{"formula": "sample 13 of Si₀.₅Ge₀.₅ contacted by amorphous Ti₀.₅₀(Si,Ge)0.50 with the Si atom at site 1 of plane 4 (adjacent to 2 Ge and 2 Si) replaced by Sn", "xc": "HSE06 with spin–orbit coupling", "segregation energy from the bulk [eV]": 0, "shift of the electron barrier [eV]": -0.069}
{"formula": "a-Mo₀.₃₃Si₀.₆₇/Si (contact sample 4, dopant: Sb_Si, plane 3, site 1, NN: 4 Si)", "xc": "HSE06 with spin–orbit coupling", "segregation energy from the bulk [eV]": -0.95, "shift of the electron barrier [eV]": -0.778}
{"formula": "P dopant occupying void site 3, surrounded by 2 Ti, 2 Ge and 2 Si atoms, in the film of amorphous-Ti₀.₅₀(Si,Ge)0.50-on-Si₀.₅Ge₀.₅ contact sample 17", "xc": "r²SCAN (VASP, unrelaxed, k points: 2)", "segregation energy from the bulk [eV]": -0.13, "shift of the electron barrier [eV]": 0.014}
{"formula": "P for Si in plane 3 (site 1, with 4 Si as neighbours) at a contact of amorphous Ti0.50Si0.50 on Si, sample 14", "xc": "HSE06 (VASP, unrelaxed, k points: 2)", "segregation energy from the bulk [eV]": -0.16, "shift of the electron barrier [eV]": -0.250}
{"formula": "a-Ti₀.₅₀Si₀.₅₀/Si (contact sample 10, dopant: B_Si, plane 2, site 2, NN: 4 Si)", "xc": "HSE06 with spin–orbit coupling", "segregation energy from the bulk [eV]": -0.71, "shift of the electron barrier [eV]": 0.410}
{"formula": "B for Si in plane 3 (site 1, with 4 Si as neighbours) at a contact of amorphous Ni0.50Si0.50 on Si, sample 1", "xc": "r²SCAN (VASP, relaxed, k points: 4)", "segregation energy from the bulk [eV]": -0.43, "shift of the electron barrier [eV]": 0.427, "volume added by the dopant [Å³]": -10.4}
{"formula": "substitutional S on Ge site 7 (3 Ti, 2 Ge and 1 Si neighbors) in plane 1 of the amorphous Ti₀.₅₀(Si,Ge)0.50/Si₀.₅Ge₀.₅ contact (wide sample 3)", "xc": "r²SCAN (our DFT code, on VASP's structure)", "segregation energy from the bulk [eV]": -2.37, "shift of the electron barrier [eV]": -0.067}
{"formula": "Ga for Ge in plane 2 (site 4, with 1 Ti, 3 Ge and 1 Si as neighbours) at a contact of amorphous Ti0.33(Si,Ge)0.67 on Si0.5Ge0.5, sample 4", "xc": "HSE06 with spin–orbit coupling", "segregation energy from the bulk [eV]": -1.10, "shift of the electron barrier [eV]": 0.260}